DFT results

r2SCAN+rVV10 gives ZrHfSe2Te2 [P2/m] (+3% uniaxial strain along [100], other dimensions held) a computed bandgap energy of 0.00 eV.

MS2 gives half-Heusler TiPtGe [F-43m, cubic] (-1.2% (110) biaxial strain) a computed bandgap energy of 1.05 eV.

HSE06 hybrid DFT gives AgInPb$_5$ [P4/mmm, tetragonal] a computed bandgap energy of 0.00 eV.

PBEsol+DMFT predicts that cubic BaFeO$_3$ [Pm-3m, cubic] (uniaxial strain ε = +1.2% along [001]) has a computed bandgap energy of 0.00 eV.

DFT (PBEsol) gives Ti3Ru3IrPt2Sn3 [Imm2] a computed bandgap energy of 0.00 eV.

r2SCANh gives LaCuF$_6$ [R-3m, rhombohedral] (constrained to the AcCuF$_6$ lattice) a computed bandgap energy of 2.79 eV.

SCAN+rVV10 gives BaInSiF [P4/nmm, tetragonal] a computed bandgap energy of 0.00 eV.

DFT-LDA predicts that Cu$_2$InSn [Pmmn, orthorhombic] (orthorhombic Pmmn starting cell) has a computed bandgap energy of 0.00 eV.